DFT results

DFT-PBEsol predicts that TaVGe (space group P3m1, no. 156) has a density of states within about 0.2 eV of the Fermi energy of 0.680 states/eV per atom, an average Fermi velocity of 3.122 10⁵ m/s, a Drude plasma energy ħω_p averaged over directions of 3.590 eV, a free-carrier plasma energy in the ab plane of 3.623 eV, a product of resistivity and electron mean free path, averaged over directions of 14.27 10⁻¹⁶ Ω m² and a product of resistivity and electron mean free path in the ab plane of 13.66 10⁻¹⁶ Ω m².